Computed values

crystal & space group & system & functional & result \\
\hline
Ca$_{10}$Ni$_{29}$H$_{34}$ & #123 & - & r²SCAN & ρ 5.31 g/cm3; E$_{compound}$ − E$_{competing}$ phases 27 meV atom⁻¹; cohesive energy 3.56 eV per atom; electronic DOS g(E$_{F}$) 0.42 per eV per atom \\
MgNi$_{2}$Bi & #160 & - & r²SCAN+rVV10 & ρ 8.11 g/cm3; E$_{compound}$ − E$_{competing}$ phases 177 meV atom⁻¹; cohesive energy 3.52 eV per atom; electronic DOS g(E$_{F}$) 0.66 per eV per atom \\
FePb2Sb & C2/m & - & r²SCAN+rVV10 & ρ 9.05 g/cm3; E$_{compound}$ − E$_{competing}$ phases 68 meV atom⁻¹; cohesive energy 3.44 eV per atom; electronic DOS g(E$_{F}$) 0.41 per eV per atom \\
LiTa$_{6}$O$_{6}$ & #123 & - & r²SCAN & ρ 12.91 g/cm3; E$_{compound}$ − E$_{competing}$ phases 183 meV atom⁻¹; cohesive energy 7.08 eV per atom; electronic DOS g(E$_{F}$) 0.37 per eV per atom \\
Ca$_{2}$CuZn$_{2}$N$_{3}$ & #12 & no spin & r²SCAN & ρ 4.14 g/cm3; cohesive energy 3.66 eV per atom \\
Nb3NiSi2 & Pnma & - & r²SCAN & ρ 7.30 g/cm3; E$_{compound}$ − E$_{competing}$ phases 3 meV atom⁻¹; cohesive energy 6.26 eV per atom; electronic DOS g(E$_{F}$) 0.39 per eV per atom \\
MoPO₄·H₂O & C2/c, No. 15 & - & r²SCAN & ρ 3.79 g/cm3; E$_{compound}$ − E$_{competing}$ phases 20 meV atom⁻¹; cohesive energy 4.87 eV per atom \\
CuSnO3 & Ibca & - & r²SCAN+U & ρ 6.60 g/cm3; E$_{compound}$ − E$_{competing}$ phases 63 meV atom⁻¹ \\